Calculated properties

[rev-vdW-DF2] surface reaction CH2CH_ads → C2H2_ads + H_ads on HfN(100), Hf/N termination (remark: this method missed its lab check; the program warned about an electronic state): activation barrier from the adsorbed reactant = 1.02 eV
[optB88-vdW//rev-vdW-DF2] Ir(111): CCCC* → 2 C2* (remark: the same calculation in rev-vdW-DF2 missed its lab check): activation barrier from the adsorbed reactant = 1.44 eV
[optB88-vdW//rev-vdW-DF2] splitting of CH3NH* into co-products CH3* and NH* on the (111) face of rhodium (remark: the same calculation in rev-vdW-DF2 missed its lab check): activation barrier from the adsorbed reactant = 1.48 eV
[r2SCAN+rVV10//rev-vdW-DF2] reaction AlCl2(a) → AlCl(a) + Cl(a) on Al-terminated γ-TiAl(110) (remark: the same calculation in rev-vdW-DF2 missed its lab check; the slab's lower magnetic state isn't used): activation barrier from the adsorbed reactant = 0.36 eV
[rev-vdW-DF2] reaction MoH(Cp)* → MoH* + (Cp)* on Mo/N-terminated β-Mo2N(001) (remark: this method missed its lab check; only an estimate, as no saddle converged): activation barrier from the adsorbed reactant = 1.53 eV
[r2SCAN+rVV10//rev-vdW-DF2] H atom transfer from adsorbed SiH2Br to the Si-terminated (112) surface of tetragonal WSi2, leaving SiHBr* (remark: the same calculation in rev-vdW-DF2 missed its lab check; the surface itself rearranges): activation barrier from the adsorbed reactant = 0.57 eV
[r2SCAN+rVV10//rev-vdW-DF2] the reaction Al(Me-amd)I* → AlI* + Me-amd* on Al/Rh-terminated RhAl(110), Me-amd: N,N'-dimethylacetamidinate (remark: the same calculation in rev-vdW-DF2 missed its lab check; a pose with a barely broken bond is lower; DFT didn't follow the whole path): activation barrier from the adsorbed reactant = 0.70 eV
[RPBE//rev-vdW-DF2] CH3CCH* → CH2CCH* + H* step on the Si-terminated IrSi(011) slab (axes b < a < c): activation barrier from the adsorbed reactant = 1.12 eV, energy of the transition state relative to the gas-phase reactant = -0.18 eV
[optB88-vdW//rev-vdW-DF2] the reaction Ru(dmbd)(CO)3* → Ru(dmbd)(CO)2* + CO* on Ru(10-11), dmbd: 2,3-dimethylbutadiene (remark: the same calculation in rev-vdW-DF2 missed its lab check; it probably has a faster way to split): activation barrier from the adsorbed reactant = 0.01 eV, energy of the transition state relative to the gas-phase reactant = -4.16 eV
[optB88-vdW//rev-vdW-DF2] decomposition of adsorbed CCHCHCC to adsorbed CHCHCC and adsorbed atomic carbon on Al/Co-terminated CoAl(110) (remark: the same calculation in rev-vdW-DF2 missed its lab check): activation barrier from the adsorbed reactant = 1.69 eV
[r2SCAN+rVV10//rev-vdW-DF2] reaction Hdmap* → dmap* + H* on Ni/Si-terminated NiSi(010) (axes b < a < c), Hdmap: 1-dimethylamino-2-propanol, dmap: 1-dimethylamino-2-propoxide (remark: the same calculation in rev-vdW-DF2 missed its lab check): activation barrier from the adsorbed reactant = 0.01 eV, energy of the transition state relative to the gas-phase reactant = -1.65 eV
[rev-vdW-DF2] surface reaction CH2CHCH_ads → C2H2_ads + CH2_ads on CoSi2(111), Si termination (remark: this method missed its lab check): activation barrier from the adsorbed reactant = 0.96 eV
[r2SCAN+rVV10//rev-vdW-DF2] elementary step SiFN(CH3)2* → N(CH3)2* + SiF* on Si-terminated RhSi(011) in the MnP structure (b < a < c setting) (remark: the same calculation in rev-vdW-DF2 missed its lab check; the top lies below the separated reactants or products): activation barrier from the adsorbed reactant = 0.70 eV
[r2SCAN+rVV10//rev-vdW-DF2] the reaction CH3CH(CH3)O* → CH3CHCH3* + O* on Al-terminated Al3Ti(110) (remark: the same calculation in rev-vdW-DF2 missed its lab check; the barrier may be too low, as DFT didn't follow the whole path): activation barrier from the adsorbed reactant = 0.82 eV
[RPBE//rev-vdW-DF2] splitting of SiBr(CH3)3* into co-products SiBr(CH3)2* and CH3* on the (110) face of molybdenum (remark: the path may rise further; only an estimate, as no saddle converged; further bonds break past the saddle; the reactant is unbound in this method, so this means little; the top lies below the separated reactants or products): activation barrier from the adsorbed reactant = 0.63 eV
[rev-vdW-DF2] the reaction AlH3* → AlH2* + H* on Al-terminated θ-CuAl2(001) (remark: this method missed its lab check; the saddle is mainly another motion than the bond's breaking): activation barrier from the adsorbed reactant = 0.44 eV, energy of the transition state relative to the gas-phase reactant = -1.53 eV
[rev-vdW-DF2] the reaction Al(Me-amd)I2* → Al(Me-amd)I* + I* on Al/Sc-terminated Al3Sc(111), Me-amd: N,N'-dimethylacetamidinate (remark: this method missed its lab check; an adsorbate has partly split): activation barrier from the adsorbed reactant = 0.10 eV
[RPBE//rev-vdW-DF2] dissociation of adsorbed TiCl4 into adsorbed TiCl3 and Cl on Si/Ti-terminated C54 TiSi2(131) (a < b < c setting) (remark: the saddle has no imaginary mode on a rigid slab; it probably has a faster way to split; the top lies below the separated reactants or products): activation barrier from the adsorbed reactant = -0.05 eV, energy of the transition state relative to the gas-phase reactant = -1.59 eV
[r2SCAN+rVV10//rev-vdW-DF2] SiH2N(CH3)2* → N(CH3)2* + SiH2* on the Si-terminated (10-11) surface of hexagonal MoSi2 (remark: the same calculation in rev-vdW-DF2 missed its lab check; the surface itself rearranges; further bonds break past the saddle): activation barrier from the adsorbed reactant = 0.47 eV
[r2SCAN+rVV10//rev-vdW-DF2] the reaction Co(CH2CHCH2)* → Co(CH2CHCH)* + H* on Co(0001) (remark: the same calculation in rev-vdW-DF2 missed its lab check): activation barrier from the adsorbed reactant = 0.66 eV
[optB88-vdW//rev-vdW-DF2] reaction NiCp(NO)* → Ni(Cp)* + NO* on Si-terminated NiSi2(111) (remark: the same calculation in rev-vdW-DF2 missed its lab check): activation barrier from the adsorbed reactant = 0.55 eV, energy of the transition state relative to the gas-phase reactant = -1.16 eV
[r2SCAN+rVV10//rev-vdW-DF2] the reaction CHCC* → CH* + C2* on Al/Ni-terminated NiAl(110) (remark: the same calculation in rev-vdW-DF2 missed its lab check): activation barrier from the adsorbed reactant = 1.33 eV
[rev-vdW-DF2] C2H5* → CH3* + CH2* step on the ScSi(010) slab with Sc and Si in its terminating layer (bulk axis order c < a < b) (remark: this method missed its lab check): activation barrier from the adsorbed reactant = 2.06 eV
[RPBE//rev-vdW-DF2] surface decomposition of CH2CC* to CHCC* + H* on the Al termination of RuAl(100): activation barrier from the adsorbed reactant = 1.41 eV
[RPBE//rev-vdW-DF2] reaction Ir(C2H4)2(Cp)* → Ir(C2H4)2* + (Cp)* on Al/Ir-terminated IrAl(110) (remark: the path may rise further; a lower path, on which other bonds change too, may exist; only an estimate, as no saddle converged; the reactant is unbound in this method, so this means little): activation barrier from the adsorbed reactant = 2.26 eV
[rev-vdW-DF2] surface reaction CH2CH_ads → CH2_ads + CH_ads on NbSi2(10-12), Si termination (remark: this method missed its lab check; the barrier may be far too high, as the path may not begin at the reactant's lowest pose): activation barrier from the adsorbed reactant = 0.77 eV
[RPBE//rev-vdW-DF2] surface decomposition of CH2CCH* to CHCCH* + H* on the Si termination of TaSi2(10-12) (remark: the surface itself rearranges): activation barrier from the adsorbed reactant = 0.87 eV
[RPBE//rev-vdW-DF2] SiH2Cl* → SiHCl* + H* on Ni(111): activation barrier from the adsorbed reactant = 0.26 eV
[optB88-vdW//rev-vdW-DF2] SiF4* → SiF3* + F* step on the Si-terminated PtSi(011) slab (axes b < a < c) (remark: the same calculation in rev-vdW-DF2 missed its lab check): activation barrier from the adsorbed reactant = 0.84 eV, energy of the transition state relative to the gas-phase reactant = 0.54 eV
[rev-vdW-DF2] AlHCl2* → AlCl2* + H* on W(110) (remark: this method missed its lab check; the top lies below the separated reactants or products): activation barrier from the adsorbed reactant = 0.09 eV, energy of the transition state relative to the gas-phase reactant = -2.89 eV